Calculated properties

With r²SCAN+rVV10, we obtain for orthorhombic palladium diselenide a heat of formation of -0.31 eV/atom.